Simulation summary

compound  symmetry  system  functional  remark  result
HfSn  -  (11$\bar{2}$0)-oriented slab, roughly 8 Å in thickness, outermost Hf sites occupied by Rh  PBEsol  -  mean nearest-neighbor separation 2.765 Å; z$_{max}$ − z$_{min}$ of the atomic positions 6.199 Å
Ag$_2$InN$_2$I  I$\bar{4}$m2, #119  (100)-oriented surface, 6.4 Å slab  PBEsol  -  mean nearest-neighbor separation 2.291 Å; film thickness (nucleus to nucleus) 4.358 Å; closest atom–atom distance 2.080 Å
Sr2Ag2AsPb  P-6m2  (11-20) surface, 7.1 Å film  PBE  -  mean nearest-neighbor separation 2.863 Å; film thickness (nucleus to nucleus) 5.396 Å; closest atom–atom distance 2.584 Å
PtAgCu$_2$  Pmm2, #25  (110)-oriented surface, 6.6 Å slab  r2SCAN  -  mean nearest-neighbor separation 2.590 Å; film thickness (nucleus to nucleus) 4.751 Å; closest atom–atom distance 2.560 Å
CoNiAl$_2$  P2$_1$, #4  (100)-oriented surface, 4.6 Å slab  PBEsol  -  mean nearest-neighbor separation 2.341 Å; film thickness (nucleus to nucleus) 2.981 Å; closest atom–atom distance 2.301 Å
ditantalum pentoxide (Ta$_2$O$_5$)  Pmmn, #59  (010)-oriented surface, 13.1 Å slab  PBE  -  mean nearest-neighbor separation 1.933 Å; film thickness (nucleus to nucleus) 11.08 Å; closest atom–atom distance 1.894 Å
PdSn  -  (100)-oriented slab, roughly 9 Å in thickness, outermost Sn sites occupied by Ge  PBE  -  mean nearest-neighbor separation 2.640 Å; z$_{max}$ − z$_{min}$ of the atomic positions 7.826 Å; d$_{NN}$ between a substituted site and the rest of the film 2.566 Å
MoSeTe  P6$_3$mc, #186  nanosheet, 1-layer slab  rev-vdW-DF2  -  mean nearest-neighbor separation 2.610 Å; z$_{max}$ − z$_{min}$ of the atomic positions 3.495 Å; unit-cell edge length a 3.421 Å
NbSe2  R-3m  sheet, 4 layers  PBE+D3(BJ)  -  mean nearest-neighbor separation 2.594 Å; z$_{max}$ − z$_{min}$ of the atomic positions 22.38 Å; average layer spacing d$_{avg}$ 6.332 Å
4H-ZnS  P63mc  (10-10) surface, 6.7 Å film  PBE  -  mean nearest-neighbor separation 2.258 Å; film thickness (nucleus to nucleus) 6.037 Å; closest atom–atom distance 2.205 Å
PtPdSi$_2$  Pmc2$_1$, #26  (010)-oriented surface, 12.0 Å slab  PBEsol  -  mean nearest-neighbor separation 2.398 Å; film thickness (nucleus to nucleus) 10.76 Å; closest atom–atom distance 2.363 Å
BiVSe4  P2/m  sheet, 2 layers  PBE+D3(BJ)  doubtful: the cells may differ in a second way, such as a distortion that only some of them made, so their differences needn't come from the stated change  mean nearest-neighbor separation 2.522 Å; average layer spacing d$_{avg}$ 5.633 Å
tetragonal tungsten silicide  I4/mmm, #139  (001)-oriented surface, 7.8 Å slab  PBEsol  -  mean nearest-neighbor separation 2.547 Å; film thickness (nucleus to nucleus) 6.355 Å; closest atom–atom distance 2.545 Å
HfZrO4  P21  (100) surface, 15.3 Å film  PBE  -  mean nearest-neighbor separation 2.060 Å; film thickness (nucleus to nucleus) 14.49 Å; closest atom–atom distance 1.948 Å
lanthanum lutetium oxide (LaLuO$_3$)  Pnma, #62  (001)-oriented surface, 5.8 Å slab  PBEsol  -  mean nearest-neighbor separation 2.171 Å; film thickness (nucleus to nucleus) 4.460 Å; closest atom–atom distance 2.097 Å
GaAlP2  P3m1  (11-20) surface, 3.8 Å film  r2SCAN  -  mean nearest-neighbor separation 2.284 Å; film thickness (nucleus to nucleus) 2.267 Å; closest atom–atom distance 2.277 Å
alpha-quartz GeO2  P3121  (0001) surface, 9.5 Å film  PBEsol  -  mean nearest-neighbor separation 1.743 Å; film thickness (nucleus to nucleus) 7.102 Å; closest atom–atom distance 1.735 Å
copper (Cu)  Fm$\bar{3}$m, #225  (110)-oriented surface, 14.2 Å slab  PBE  -  mean nearest-neighbor separation 2.529 Å; film thickness (nucleus to nucleus) 12.66 Å; closest atom–atom distance 2.496 Å
rubidium hexafluorostannate(IV) (Rb$_2$SnF$_6$)  P$\bar{3}$m1, #164  (10$\bar{1}$0)-oriented surface, 5.4 Å slab  PBE  -  mean nearest-neighbor separation 2.219 Å; film thickness (nucleus to nucleus) 3.275 Å; closest atom–atom distance 1.996 Å
MgCuAl$_2$  Cmcm, #63  (001)-oriented surface, 7.1 Å slab  PBEsol  -  mean nearest-neighbor separation 2.504 Å; film thickness (nucleus to nucleus) 6.094 Å; closest atom–atom distance 2.441 Å
WSiC$_2$  R3m, #160  (11$\bar{2}$0)-oriented surface, 9.3 Å slab  PBE  -  mean nearest-neighbor separation 1.905 Å; film thickness (nucleus to nucleus) 8.073 Å; closest atom–atom distance 1.806 Å
ordered PdTe$_{0.5}$S$_{1.5}$  P2$_1$, #4  (001)-oriented surface, 12.4 Å slab  PBE  doubtful: the cells may differ in a second way, such as a distortion that only some of them made, so their differences needn't come from the stated change  mean nearest-neighbor separation 2.335 Å; film thickness (nucleus to nucleus) 11.78 Å; closest atom–atom distance 2.094 Å
AuBr  P42/ncm  sheet, 2 layers  r²SCAN+D3(BJ)  doubtful  mean nearest-neighbor separation 2.478 Å; z$_{max}$ − z$_{min}$ of the atomic positions 10.31 Å
hexagonal dipalladium silicide  -  (10$\bar{1}$0)-oriented surface, 22.4 Å slab  PBEsol  -  mean nearest-neighbor separation 2.433 Å; film thickness (nucleus to nucleus) 20.87 Å; closest atom–atom distance 2.354 Å
MgSnSb$_2$  R3m, #160  (11$\bar{2}$0)-oriented surface, 6.9 Å slab  PBEsol  -  mean nearest-neighbor separation 2.778 Å; film thickness (nucleus to nucleus) 5.388 Å; closest atom–atom distance 2.741 Å
Cd2HgSeTe2  Imm2  (010) surface, 6.9 Å film  PBE  -  mean nearest-neighbor separation 2.742 Å; film thickness (nucleus to nucleus) 5.074 Å; closest atom–atom distance 2.654 Å
Mo3SeS5  Cm  sheet, 1 layer  PBE+D3(BJ)  -  mean nearest-neighbor separation 2.415 Å; z$_{max}$ − z$_{min}$ of the atomic positions 3.298 Å; unit-cell edge length a 5.493 Å
Pd2Al  Pnma  (010) surface, 4.1 Å film  PBE  -  mean nearest-neighbor separation 2.525 Å; film thickness (nucleus to nucleus) 2.672 Å; closest atom–atom distance 2.496 Å
K$_2$Sn$_2$CTe  P3m1, #156  (11$\bar{2}$0)-oriented surface, 3.8 Å slab  PBEsol  -  mean nearest-neighbor separation 2.720 Å; film thickness (nucleus to nucleus) 3.364 Å; closest atom–atom distance 2.084 Å
CdZn$_2$Te$_3$  I$\bar{4}$m2, #119  (100)-oriented surface, 11.0 Å slab  PBEsol  -  mean nearest-neighbor separation 2.633 Å; film thickness (nucleus to nucleus) 9.348 Å; closest atom–atom distance 2.569 Å
FeSi-type RhSn  -  (001)-oriented surface, 7.6 Å slab  LDA  -  mean nearest-neighbor separation 2.611 Å; film thickness (nucleus to nucleus) 6.029 Å; closest atom–atom distance 2.580 Å
Li$_2$ZnGe  F$\bar{4}$3m, #216  (110)-oriented surface, 4.3 Å slab  PBEsol  -  mean nearest-neighbor separation 2.542 Å; film thickness (nucleus to nucleus) 2.657 Å; closest atom–atom distance 2.477 Å